DFT results

compound  space group  case  method  remark  result
hafnium dioxide  No. 29  O–Ti complex (O(i)–Ti(Hf)), charge -1, spin 1/2, about C1 symmetry, nucleus: O with 1 O at 2.02 Å and 3 Hf at 2.06 to 2.35 Å, part of the defect and with the most spin  r2SCAN on HSE06 geometries  this charge is never the stable one; the electron may be partly the host's own  e²qQ/h for ¹⁷O -7.10 MHz; net spin within the atom's Voronoi cell 0.509 electrons
rutile stannic oxide  -  substitutional Ir on the Sn site (IrSn), charge +1, spin 1, about D2h symmetry, nucleus: O with 1 Ir at 1.97 Å and 2 Sn at 2.09 to 2.12 Å, 1.97 Å from the atom with the most spin, mean of 4 alike  r2SCAN on HSE06 geometries  -  e²qQ/h for ¹⁷O 5.49 MHz; net spin within the atom's Voronoi cell 0.115 electrons
alpha-quartz silicon dioxide  -  Zr–Hf complex (ZrSi–HfSi), charge -1, spin 1/2, about C1 symmetry, nucleus: O with 2 Si at 1.61 to 1.62 Å, 3.58 Å from the atom with the most spin  r2SCAN on HSE06 geometries  a lower, rearranged state exists  e²qQ/h for ¹⁷O -5.03 MHz; net spin within the atom's Voronoi cell 0.028 electrons
zircon-type hafnium orthosilicate  -  Ti–P complex (TiHf–PSi), charge -1, spin 1, about Cs symmetry, nucleus: O with 1 Si at 1.60 Å, 1 Hf at 2.16 Å and 1 Ti at 2.19 Å, 2.19 Å from the atom with the most spin, mean of 2 alike  r2SCAN on HSE06 geometries  -  e²qQ/h for ¹⁷O -2.63 MHz; net spin within the atom's Voronoi cell 0.022 electrons
MgO  Fm-3m  Co on Mg's site, charge -1, spin 1, about Oh symmetry, nucleus: O with 5 Mg at 2.01 to 2.08 Å and 1 Co at 2.21 Å, 2.21 Å from the atom with the most spin, mean of 6 alike  r2SCAN on HSE06 geometries  -  e²qQ/h for ¹⁷O -0.57 MHz; net spin within the atom's Voronoi cell 0.020 electrons
corundum (aluminium oxide)  -  substitutional Mn on the Al site (MnAl), charge 0, spin 2, about C1 symmetry, nucleus: O with 3 Al at 1.83 to 1.94 Å and 1 Mn at 1.96 Å, 1.96 Å from the atom with the most spin  r2SCAN on HSE06 geometries  -  e²qQ/h for ¹⁷O 2.13 MHz; net spin within the atom's Voronoi cell 0.074 electrons
monoclinic zirconium oxide  No. 14  substitutional Os on the Zr site (OsZr), charge -3, spin 1/2, about C1 symmetry, nucleus: O with 1 Os at 2.01 Å and 3 Zr at 2.09 to 2.24 Å, 2.01 Å from the atom with the most spin  PBEsol on HSE06 geometries  this charge is never the stable one; the sign means little, as η is near 1  e²qQ/h for ¹⁷O 1.86 MHz
cubic yttrium(III) oxide  -  N–Hf complex (NO–HfY), charge -1, spin 1/2, on the Y site with 6 O at a mean 2.28 Å, about C1 symmetry, nucleus: O with 4 Y at 2.22 to 2.29 Å, 4.16 Å from the atom with the most spin  r2SCAN on HSE06 geometries  -  e²qQ/h for ¹⁷O -0.95 MHz; net spin within the atom's Voronoi cell 0.065 electrons